Crystal & Symmetry & Case & Functional & Remark & Result \\
\hline
monoclinic hafnium oxide & P2_1/c, No. 14 & Lu-for-Hf substitution paired with a Nb-for-Hf substitution, most stable configuration of each charge state & DFT-HSE06 & the supercell may bias an open shell's anisotropy; not checked against measurements & (+1/0) charge transition level above the VBM at -1.5% hydrostatic volume change 0.295 eV; (+1/0) charge transition level above the VBM at +1.5% hydrostatic volume change 0.308 eV; thermodynamic transition level ε(+1/0) relative to the valence band maximum under -2% biaxial strain in the (001) plane 0.315 eV; thermodynamic transition level ε(+1/0) relative to the valence band maximum under +2% biaxial strain in the (001) plane 0.330 eV; defect level E(+1/0) − Ev, uniaxially stressed along [100] to -1% strain 0.302 eV; defect level E(+1/0) − Ev, uniaxially stressed along [100] to +1% strain 0.290 eV \\
N at the O site near the SiO2-on-GaN polar-face interfaces & - & GaN(000-1)/a-SiO2, N face, interface 2, 1.2 Å into a-SiO2, site coordinated by 2 Si & DFT-HSE06 & one site in one model; a metastable level; includes a wider rearrangement of the stack; not converged with the cell's size; this method missed its lab check & E(+1/0) − EV, with EV of GaN 2.66 eV; trap depth below the GaN conduction band edge, +1/0 transition 0.55 eV; Fermi level above the amorphous SiO2 VBM at which charge states +1 and 0 have equal formation energy 3.71 eV; E_CBM(a-SiO2) − ε(+1/0) 3.76 eV \\
amorphous In-Zn oxide (In:Zn = 5:1) & - & O atom (bonded to 2 In and 1 Zn; 3.86 Å from the defect) at two interstitial H from a split H2 (charge 0; as one H on metal and a hydroxyl; the metals nearest to either H are In at 1.8 Å, Zn at 2.3 Å, Zn at 2.4 Å, In at 2.8 Å and In at 2.8 Å) & DFT-r2SCAN & not checked against measurements; a learned potential made the glass; with the core hole its sign may differ & initial-state O 1s core-level binding energy shift relative to the O average in the defect-free film -0.57 eV; change in the atom's initial-state O 1s binding energy on introducing the defect -0.15 eV \\
alpha-quartz silica & P3_221, No. 154 & C-for-Si substitution paired with a S-for-O substitution, charge +1, spin 1/2, about C1 symmetry, nucleus: O with 2 Si at 1.61 Å, 3.17 Å from the atom with the most spin & DD-PBE0 on HSE06 geometries & - & a_iso(¹⁷O) -7.71 MHz; anisotropic part b of the ¹⁷O hyperfine interaction (A∥ = a_iso + 2b) -1.97 MHz; nuclear quadrupole coupling constant of ¹⁷O -5.45 MHz; Voronoi atomic spin population ρ 0.016 electrons \\
HfZrO4 & Pc & Al on Zr's site next to Ta on Hf's site, polar orthorhombic phase, Hf and Zr in alternate (001) planes, charge +1, spin 1/2, about C1 symmetry, nucleus: Hf with 7 O at 2.01 to 2.32 Å, 2.32 Å from the atom with the most spin & DFT-HSE06 & hardly checked against measurements for such a metal; a lower, rearranged state exists; the isotropic part lacks core polarization & ¹⁷⁷Hf principal hyperfine coupling constant (smallest in magnitude) -10.6 MHz; intermediate-magnitude principal value of the ¹⁷⁷Hf hyperfine tensor -10.8 MHz; ¹⁷⁷Hf A-tensor eigenvalue of largest magnitude -11.3 MHz \\
ZrSiO4 & I41/amd & interstitial H next to interstitial H, charge +1, spin 1/2, about C1 symmetry, nucleus: H with 1 O at 0.99 Å, part of the defect, 2.91 Å from the atom with the most spin & r2SCAN on HSE06 geometries & this charge is never the stable one & isotropic component of the ¹H hyperfine tensor 3.14 MHz; electron–nuclear dipolar coupling A_dip of ¹H (A∥ = A_iso + 2A_dip) 2.30 MHz; Voronoi atomic spin population ρ 0.002 electrons \\
one Ca atom on free-standing monolayer 1T-TiS2 with one S vacancy in the upper face & - & - & RPBE on r2SCAN+rVV10 geometries & not checked against measurements & penetration barrier from above, relative to the landing site 2.08 eV; Ea for penetration of the sheet from below, from the landing site 2.57 eV \\
Ru substituting for Ni at the Σ3 (111)[1-10] symmetric tilt grain boundary in CsCl-type NiAl & - & 1.76 solute atoms per nm² & r2SCAN + Landauer transport & this method missed its lab check on pure metals' clean boundaries; may not be converged & ΔγGB (specific resistance change from the clean GB) 0.109 fΩ m²; resistance-area product 0.809 fΩ m²; ⟨R⟩, average electron reflection probability 46.6 %; ballistic Landauer conductance per unit area 0.5766 ×10¹⁵ S/m² \\
layered hexagonal (held flat) ZnO with Ti on 4.17% of the cation sites and compensating vacancies on 4.17% of the cation sites & - & stress-free, one quasi-random Zn44Ti2O48 cell & DFT (LDA) & not checked against measurements & a-axis lattice constant 3.370 Å; unit-cell dimension along the c axis 4.417 Å \\
AlN(0001) with 0.75 ML OH and 0.25 ML H2O on the top-layer Al atoms & - & band of the O-H stretch of weakly hydrogen-bonded OH bonded to Al (the lower in wavenumber of 2 such; 6 modes per cell), 1.0 nm² surface cell & DFT-PBEsol & not checked against measurements; the slab has an unscreened polarization field & surface-normal component of the infrared intensity per cell 40 km/mol \\
amorphous In-Ga-Zn oxide (In:Ga:Zn = 4:1:1) & - & Zn atom (bonded to 4 O; 2.46 Å from the defect) at an O vacancy holding two H (charge +2; as one H on metal and a hydroxyl; the missing O was bonded to 3 In and 1 Zn; nearest metals In at 2.1 Å, In at 2.3 Å, Zn at 2.3 Å, In at 2.6 Å and Ga at 3.3 Å) & HSE06 on r2SCAN geometries & such values missed their lab check; a learned potential made the glass; the sign means little, as η is near 1 & C_Q(⁶⁷Zn) -20.0 MHz \\
monoclinic gallium oxide & - & Al-for-Ga substitution paired with a Li-for-Ga substitution, charge -2, on the Ga site with 6 O at 1.94 to 2.07 Å, atom: Al with 6 O at 1.80 to 2.09 Å, part of the defect & PBEsol ΔSCF on r2SCAN geometries & such values missed their lab check, which had only other elements & Al 2p core-level shift with respect to Al_Ga in the 0 charge state -1.00 eV \\